Relaxed structures from a DFT study of Si on C's site at the 30° Shockley partial in C (Fd-3m)

They can include metastable forms and reference structures, such as a clean host or a free molecule. Learned potentials proposed many of the starting structures, and made any amorphous part.

The defect in the dipole's cell (C575Si), relaxed in r2SCAN:
576
Lattice="13.4648 -12.3769 0.6472 12.7765 12.3769 -0.4994 0 0 10.0687" pbc="T T T"
C 7.856 5.918 -0.176
C 10.811 3.852 -0.057
C 16.617 4.383 -0.077
C 12.255 5.909 -0.054
C 16.608 5.917 -0.088
C 9.328 6.429 -0.11
C 18.05 6.45 -0.137
C 9.342 7.98 -0.091
C 9.4 1.784 -0.024
C 13.765 1.799 0.007
C 10.845 2.31 -0.018
C 15.195 2.318 -0.018
C 15.176 3.86 -0.046
C 12.265 4.368 -0.045
C 13.709 6.422 -0.05
C 13.718 7.961 -0.035
C 10.817 8.485 -0.042
C 15.168 8.472 -0.044
C 10.857 10.028 0.008
C 15.192 10.011 -0.007
C 12.33 10.544 0.033
C 8.115 -0.29 0.133
C 12.395 -0.263 0.084
C 9.507 0.239 0.076
C 8.141 -1.851 0.205
C 18.381 -4.363 0.307
C 6.735 -3.936 0.309
C 6.734 -2.451 0.301
C 5.276 -4.418 0.369
C 19.855 -3.833 0.378
C 19.855 -2.26 0.36
C 3.85 -1.857 0.467
C 21.384 -1.784 0.602
C 3.884 -0.28 0.56
C 2.504 0.251 0.624
C 2.63 1.816 0.743
C 25.88 -0.265 0.764
C 24.462 0.264 0.799
C 4.13 2.317 0.805
C 21.516 -0.243 0.861
C 20.328 1.84 0.939
C 21.714 2.374 0.947
C 4.162 3.864 0.864
C 21.692 3.913 0.997
C 5.644 4.359 0.978
C 7.121 6.445 1.045
C 8.606 3.843 1.139
C 18.781 4.452 1.095
C 18.773 5.958 1.089
C 6.025 -0.434 1.201
C 7.182 1.746 1.155
C 15.922 1.807 1.234
C 8.637 2.296 1.187
C 17.341 2.327 1.194
C 13 3.854 1.224
C 17.347 3.88 1.172
C 10.069 4.365 1.179
C 14.446 4.37 1.214
C 10.062 5.913 1.168
C 14.436 5.908 1.205
C 11.526 6.424 1.2
C 15.883 6.424 1.185
C 11.538 7.968 1.218
C 15.887 7.957 1.194
C 13.001 8.479 1.235
C 14.57 -0.262 1.331
C 18.89 -0.219 1.308
C 11.656 0.252 1.333
C 15.997 0.257 1.302
C 11.59 1.795 1.266
C 13.031 2.312 1.257
C 13.036 10.022 1.278
C 14.492 10.538 1.279
C 11.756 -10.544 1.382
C 13.211 -10.029 1.386
C 13.242 -8.485 1.429
C 14.704 -7.975 1.446
C 13.234 -3.861 1.44
C 13.198 -2.32 1.407
C 10.288 -1.813 1.417
C 14.639 -1.805 1.398
C 10.226 -0.271 1.36
C 7.346 0.204 1.351
C 20.229 0.409 1.384
C 10.356 -7.957 1.466
C 10.358 -6.423 1.478
C 14.714 -6.431 1.465
C 11.804 -5.912 1.459
C 16.177 -5.921 1.496
C 11.789 -4.374 1.45
C 16.167 -4.374 1.486
C 8.888 -3.877 1.494
C 17.63 -3.853 1.525
C 8.861 -2.341 1.463
C 17.596 -2.308 1.478
C 6.008 -1.906 1.549
C 19.055 -1.758 1.509
C 19.118 -6.452 1.62
C 7.46 -5.925 1.555
C 7.452 -4.409 1.553
C 20.596 -4.367 1.687
C 4.555 -3.911 1.656
C 4.571 -2.389 1.671
C 22.08 -3.874 1.801
C 4.737 0.215 1.794
C 22.115 -2.331 1.86
C 23.615 -1.825 1.922
C 1.784 -0.271 1.864
C 0.366 0.258 1.9
C 23.74 -0.26 2.04
C 22.355 0.266 2.104
C 4.865 1.766 2.059
C 22.394 1.843 2.191
C 6.385 2.248 2.304
C 6.385 3.824 2.287
C 20.978 4.461 2.29
C 7.856 5.918 2.342
Si 19.518 2.409 2.351
C 19.507 4.105 2.353
C 7.858 4.355 2.357
C 16.619 4.382 2.441
C 16.609 5.917 2.431
C 9.328 6.43 2.409
C 18.052 6.443 2.388
C 9.341 7.982 2.428
C 18.085 0.241 2.536
C 9.392 1.782 2.496
C 13.771 1.799 2.528
C 17.938 1.756 2.485
C 10.842 2.308 2.501
C 15.202 2.318 2.506
C 10.81 3.851 2.461
C 15.178 3.859 2.473
C 12.264 4.367 2.473
C 12.255 5.909 2.464
C 13.71 6.422 2.468
C 13.72 7.963 2.482
C 10.816 8.486 2.478
C 15.174 8.475 2.473
C 10.854 10.029 2.529
C 15.205 10.016 2.508
C 13.916 -10.551 2.631
C 12.403 -0.262 2.601
C 16.707 -0.281 2.592
C 9.467 0.241 2.606
C 13.833 0.254 2.581
C 12.326 10.544 2.553
C 11.052 -10.019 2.671
C 15.388 -10.036 2.655
C 11.071 -8.477 2.707
C 15.425 -8.493 2.706
C 12.522 -7.968 2.698
C 12.529 -6.428 2.714
C 13.982 -5.917 2.718
C 9.623 -4.378 2.741
C 13.969 -4.377 2.71
C 11.059 -3.86 2.709
C 15.42 -3.865 2.722
C 11.026 -2.323 2.677
C 15.38 -2.329 2.683
C 8.119 -1.833 2.727
C 12.46 -1.805 2.654
C 16.82 -1.81 2.69
C 8.024 -0.299 2.661
C 16.9 -7.989 2.755
C 8.204 -6.412 2.791
C 16.911 -6.437 2.774
C 9.638 -5.903 2.75
C 18.383 -5.926 2.841
C 18.381 -4.364 2.825
C 6.716 -3.894 2.832
C 6.701 -2.35 2.823
C 5.275 -4.413 2.892
C 19.857 -3.835 2.894
C 19.86 -2.269 2.876
C 3.885 -1.856 2.982
C 21.401 -1.79 3.11
C 3.989 -0.3 3.064
C 2.551 0.246 3.123
C 25.87 -0.264 3.291
C 21.587 -0.244 3.323
C 24.452 0.265 3.328
C 20.271 0.409 3.257
C 2.642 1.811 3.254
C 4.136 2.31 3.317
C 4.165 3.861 3.378
C 21.712 2.385 3.522
C 21.692 3.917 3.525
C 5.645 4.357 3.494
C 18.772 5.957 3.646
C 7.121 6.445 3.563
C 7.16 1.739 3.682
C 20.339 1.824 3.723
C 8.63 2.29 3.707
C 17.331 2.324 3.745
C 8.602 3.84 3.657
C 13 3.854 3.741
C 17.344 3.878 3.694
C 10.068 4.363 3.696
C 14.446 4.37 3.732
C 18.78 4.449 3.65
C 10.061 5.911 3.686
C 14.435 5.908 3.722
C 11.526 6.423 3.717
C 15.882 6.423 3.703
C 11.538 7.967 3.735
C 15.886 7.955 3.713
C 18.955 -0.223 3.777
C 11.659 0.251 3.842
C 15.991 0.254 3.837
C 11.591 1.795 3.782
C 15.918 1.806 3.789
C 13.031 2.312 3.775
C 13.002 8.479 3.751
C 13.038 10.022 3.792
C 14.496 10.538 3.792
C 11.754 -10.544 3.907
C 13.21 -10.028 3.906
C 13.241 -8.485 3.947
C 13.197 -2.321 3.926
C 10.289 -1.814 3.929
C 14.637 -1.806 3.919
C 10.233 -0.27 3.868
C 14.567 -0.263 3.86
C 7.269 0.203 3.936
C 10.357 -7.956 3.987
C 14.703 -7.974 3.964
C 10.359 -6.422 3.997
C 14.713 -6.431 3.983
C 11.804 -5.912 3.978
C 16.177 -5.92 4.014
C 11.789 -4.374 3.969
C 16.168 -4.373 4.004
C 8.889 -3.877 4.007
C 13.233 -3.861 3.959
C 17.633 -3.851 4.043
C 8.863 -2.342 3.976
C 17.601 -2.304 3.995
C 19.074 -1.753 4.021
C 19.119 -6.453 4.137
C 7.459 -5.925 4.072
C 7.452 -4.41 4.064
C 20.595 -4.365 4.206
C 4.551 -3.914 4.18
C 4.561 -2.396 4.208
C 5.982 -1.903 4.16
C 22.077 -3.869 4.322
C 22.108 -2.319 4.383
C 23.605 -1.819 4.445
C 1.796 -0.272 4.37
C 4.658 0.221 4.377
C 0.377 0.258 4.407
C 5.969 -0.431 4.524
C 23.7 -0.255 4.577
C 22.27 0.291 4.637
C 4.844 1.776 4.588
C 22.398 1.854 4.73
C 6.378 2.26 4.824
C 6.382 3.827 4.805
C 20.964 4.418 4.81
C 19.541 2.344 4.925
C 19.523 3.901 4.874
C 7.857 4.356 4.875
C 7.856 5.918 4.858
C 16.607 5.917 4.949
C 9.328 6.43 4.925
C 18.05 6.448 4.912
C 9.341 7.981 4.944
C 18.204 0.288 5.046
C 9.4 1.784 5.011
C 18.111 1.822 4.984
C 10.845 2.31 5.017
C 15.193 2.317 5.031
C 10.811 3.852 4.978
C 15.175 3.859 4.992
C 12.265 4.367 4.99
C 16.617 4.382 4.959
C 12.255 5.909 4.981
C 13.709 6.422 4.985
C 13.718 7.961 5
C 10.817 8.486 4.993
C 15.168 8.472 4.991
C 10.857 10.029 5.043
C 15.192 10.011 5.027
C 13.922 -10.551 5.145
C 12.395 -0.263 5.12
C 16.761 -0.251 5.098
C 9.507 0.238 5.11
C 13.825 0.253 5.101
C 13.764 1.798 5.051
C 12.331 10.545 5.067
C 11.059 -10.02 5.2
C 15.392 -10.037 5.17
C 11.074 -8.477 5.228
C 15.427 -8.493 5.221
C 12.524 -7.966 5.217
C 12.531 -6.426 5.232
C 13.984 -5.915 5.236
C 13.972 -4.373 5.227
C 11.055 -3.864 5.227
C 15.426 -3.859 5.239
C 11.022 -2.324 5.195
C 15.389 -2.317 5.2
C 8.141 -1.851 5.24
C 12.456 -1.806 5.173
C 16.841 -1.792 5.205
C 8.115 -0.29 5.168
C 16.901 -7.99 5.271
C 8.183 -6.432 5.312
C 16.912 -6.438 5.291
C 9.629 -5.916 5.269
C 9.616 -4.383 5.259
C 18.38 -4.363 5.343
C 6.735 -3.936 5.347
C 6.734 -2.451 5.337
C 18.383 -5.926 5.358
C 5.276 -4.418 5.412
C 19.855 -3.831 5.413
C 19.853 -2.256 5.396
C 3.85 -1.857 5.502
C 21.377 -1.771 5.639
C 3.885 -0.28 5.594
C 2.505 0.252 5.658
C 25.883 -0.265 5.799
C 24.467 0.265 5.836
C 2.632 1.816 5.777
C 4.131 2.318 5.839
C 21.509 -0.216 5.905
C 4.162 3.864 5.898
C 21.678 2.391 6.033
C 21.688 3.914 6.043
C 5.644 4.359 6.012
C 18.787 4.418 6.145
C 18.78 5.938 6.142
C 7.121 6.445 6.079
C 6.025 -0.434 6.236
C 7.182 1.746 6.189
C 20.23 1.911 6.177
C 8.637 2.296 6.221
C 17.371 2.338 6.24
C 8.606 3.843 6.173
C 17.35 3.878 6.205
C 10.069 4.365 6.213
C 14.446 4.371 6.25
C 10.061 5.913 6.203
C 14.435 5.909 6.24
C 11.525 6.424 6.234
C 15.882 6.424 6.22
C 15.887 7.957 6.229
C 16.005 0.264 6.342
C 11.589 1.795 6.302
C 15.942 1.809 6.286
C 13.029 2.312 6.295
C 12.999 3.854 6.259
C 11.538 7.968 6.252
C 13.001 8.479 6.269
C 13.036 10.022 6.312
C 14.493 10.538 6.314
C 11.766 -10.542 6.423
C 13.217 -10.028 6.423
C 13.199 -2.319 6.442
C 14.642 -1.802 6.434
C 10.225 -0.271 6.395
C 14.574 -0.259 6.368
C 18.891 -0.21 6.351
C 7.346 0.204 6.385
C 11.655 0.251 6.368
C 13.245 -8.484 6.464
C 10.356 -7.957 6.505
C 14.706 -7.974 6.481
C 10.357 -6.425 6.514
C 14.715 -6.43 6.5
C 11.803 -5.912 6.494
C 16.178 -5.919 6.531
C 11.789 -4.374 6.485
C 16.168 -4.372 6.521
C 8.886 -3.88 6.53
C 13.235 -3.86 6.475
C 8.86 -2.343 6.498
C 17.599 -2.303 6.513
C 10.287 -1.815 6.452
C 19.056 -1.753 6.546
C 20.214 0.432 6.501
C 7.456 -5.932 6.594
C 7.45 -4.412 6.59
C 17.632 -3.85 6.561
C 6.008 -1.905 6.584
C 19.119 -6.452 6.654
C 20.596 -4.365 6.721
C 4.555 -3.909 6.692
C 4.571 -2.388 6.707
C 22.079 -3.87 6.835
C 4.737 0.215 6.828
C 22.112 -2.323 6.893
C 1.785 -0.271 6.898
C 0.369 0.258 6.935
C 23.615 -1.821 6.956
C 23.743 -0.256 7.074
C 22.361 0.277 7.137
C 4.865 1.766 7.094
C 22.4 1.857 7.23
C 6.385 2.248 7.338
C 6.385 3.824 7.321
C 20.962 4.428 7.324
C 19.507 2.455 7.394
C 19.504 3.943 7.387
C 7.858 4.355 7.391
C 7.856 5.919 7.376
C 9.328 6.43 7.442
C 18.055 6.437 7.422
C 9.391 1.782 7.531
C 18.095 1.849 7.495
C 10.841 2.308 7.536
C 15.209 2.319 7.54
C 10.809 3.851 7.495
C 15.18 3.86 7.507
C 12.264 4.367 7.507
C 16.621 4.382 7.475
C 12.254 5.909 7.498
C 16.61 5.916 7.465
C 13.71 6.423 7.502
C 9.34 7.983 7.461
C 13.72 7.963 7.517
C 10.816 8.487 7.511
C 15.173 8.475 7.507
C 15.205 10.016 7.542
C 12.402 -0.262 7.635
C 16.727 -0.244 7.625
C 9.466 0.24 7.641
C 13.834 0.255 7.616
C 18.122 0.286 7.568
C 13.773 1.799 7.563
C 10.854 10.03 7.562
C 12.327 10.545 7.587
C 13.922 -10.55 7.666
C 11.059 -10.014 7.705
C 15.391 -10.035 7.69
C 11.077 -8.474 7.741
C 15.427 -8.492 7.74
C 12.526 -7.965 7.733
C 12.531 -6.425 7.748
C 13.972 -4.373 7.744
C 11.057 -3.864 7.744
C 11.025 -2.325 7.712
C 15.388 -2.317 7.717
C 12.46 -1.805 7.689
C 16.835 -1.79 7.724
C 8.023 -0.299 7.695
C 16.901 -7.988 7.79
C 8.185 -6.433 7.827
C 16.913 -6.436 7.809
C 9.63 -5.915 7.785
C 13.985 -5.914 7.752
C 9.618 -4.385 7.775
C 15.425 -3.858 7.756
C 8.118 -1.833 7.761
C 18.383 -5.925 7.875
C 5.275 -4.415 7.926
C 18.382 -4.362 7.859
C 6.716 -3.895 7.867
C 19.858 -3.834 7.929
C 6.7 -2.351 7.858
C 19.862 -2.266 7.909
C 3.884 -1.855 8.016
C 21.399 -1.781 8.144
C 3.989 -0.299 8.099
C 2.552 0.247 8.158
C 20.272 0.429 8.206
C 25.872 -0.264 8.325
C 2.643 1.811 8.288
C 21.587 -0.224 8.354
C 24.455 0.266 8.36
C 4.136 2.31 8.351
C 4.165 3.861 8.412
C 20.257 1.908 8.547
C 21.689 2.396 8.517
C 21.693 3.918 8.55
C 5.645 4.357 8.528
C 7.121 6.445 8.597
C 7.16 1.739 8.716
C 8.63 2.29 8.741
C 8.602 3.84 8.691
C 17.35 3.879 8.727
C 10.067 4.363 8.73
C 18.787 4.42 8.667
C 10.061 5.911 8.719
C 18.781 5.94 8.662
C 15.881 6.423 8.736
C 15.885 7.955 8.747
C 18.968 -0.208 8.797
C 11.59 1.795 8.815
C 15.941 1.81 8.804
C 13.03 2.312 8.807
C 17.371 2.339 8.757
C 13 3.854 8.775
C 14.446 4.371 8.765
C 14.435 5.908 8.755
C 11.525 6.424 8.751
C 11.538 7.967 8.769
C 13.001 8.479 8.785
C 13.037 10.022 8.826
C 14.496 10.538 8.827
C 11.762 -10.542 8.935
C 13.215 -10.027 8.938
C 10.232 -0.27 8.901
C 14.571 -0.258 8.891
C 11.659 0.251 8.876
C 15.998 0.264 8.866
C 13.244 -8.484 8.981
C 10.358 -7.955 9.018
C 14.705 -7.973 8.998
C 10.358 -6.424 9.03
C 14.715 -6.429 9.017
C 11.804 -5.911 9.011
C 16.179 -5.918 9.048
C 11.789 -4.374 9.002
C 16.17 -4.37 9.037
C 8.887 -3.88 9.04
C 13.235 -3.859 8.993
C 8.862 -2.343 9.009
C 13.199 -2.319 8.96
C 17.606 -2.297 9.027
C 10.289 -1.814 8.963
C 14.64 -1.802 8.952
C 7.269 0.203 8.97
C 7.457 -5.931 9.101
C 7.451 -4.413 9.096
C 17.636 -3.847 9.076
C 19.079 -1.745 9.051
C 19.119 -6.453 9.171
C 20.595 -4.365 9.239
C 4.55 -3.912 9.211
C 4.561 -2.395 9.241
C 5.982 -1.902 9.194
C 22.077 -3.869 9.353
C 22.109 -2.32 9.414
C 1.796 -0.272 9.404
C 4.658 0.221 9.412
C 0.377 0.258 9.441
C 23.605 -1.819 9.477
C 5.969 -0.431 9.558
C 23.699 -0.255 9.605
C 4.844 1.776 9.623
C 22.267 0.29 9.66
C 22.394 1.852 9.73
C 6.381 3.827 9.839
C 20.967 4.42 9.836
C 6.378 2.26 9.858
C 19.549 2.346 9.852
C 19.526 3.902 9.889
C 7.857 4.356 9.909
C 18.118 1.824 9.999
C 16.762 -0.249 10.126
C 13.825 0.254 10.132
C 18.206 0.29 10.069
C 13.921 -10.551 10.179
C 11.057 -10.021 10.212
C 15.392 -10.037 10.205
C 12.524 -7.967 10.249
C 11.022 -2.324 10.229
C 15.39 -2.316 10.232
C 12.456 -1.806 10.206
C 16.841 -1.791 10.237
C 11.074 -8.477 10.256
C 15.427 -8.493 10.255
C 16.901 -7.99 10.306
C 8.184 -6.431 10.342
C 12.531 -6.426 10.265
C 16.912 -6.438 10.325
C 9.63 -5.915 10.301
C 13.984 -5.915 10.269
C 9.616 -4.383 10.292
C 13.972 -4.373 10.26
C 11.056 -3.863 10.261
C 15.426 -3.859 10.273
C 18.383 -5.926 10.392
